Task: estimate the r²SCAN result for an O atom (bonded to 4 In; 3.59 Å from the defect) at an O vacancy holding two H (charge +2; as one H on metal and a hydroxyl; the missing O was bonded to 1 In, 1 Ga and 2 Zn; nearest metals Ga at 1.9 Å, Zn at 2.1 Å, Zn at 2.5 Å, In at 2.6 Å and Ga at 3.5 Å) in a-InGaZnO₄ (cooling rate 3 K/ps) (remark: such values missed their lab check; a learned potential made the glass; includes a lasting rearrangement of the glass).
Answer: ¹⁷O NMR quadrupolar coupling parameter C_Q 1.67 MHz and electric-field-gradient (EFG) asymmetry η 0.18